First-principles data

Ru5TaSi4 in P4/mmm, -0.75% biaxial strain in the (110) plane by DFT-PBEsol → density of states within about 0.2 eV of the Fermi level 0.354 states/eV per atom, mean in-plane stress, positive in tension -3.223 GPa
Rh3IrP4S4 in R3 by WC (remark: doubtful: it includes the strain energy of another functional's geometry) → energy of mixing from IrPS and RhPS in the P213 structure -0.453 meV/atom
Cu2PtLiTi8 in C2/m by BEEF-vdW → formation energy -0.18 eV/atom
SnMnIn in P4/nmm by BEEF-vdW → volume 22.6 Å³/atom
Ga5AlP4Sb2 in Pmm2, +0.75% biaxial strain in the (001) plane by DFT-PBEsol → volume 22.9 Å³/atom
AgSrF4 in I4/mcm, on the lattice of CaAgF4 by PET-MAD-S 1.6 (machine-learned potential) → lowest optical phonon at the zone centre (negative if imaginary) 88.03 cm⁻¹
Zn2BN2Cl in C2/c by hybrid DFT (HSE06) → theoretical smallest direct gap 4.606 eV
MoNbCN in R3m, at 5 GPa by DFT (r2SCAN) → change in volume -1.635 %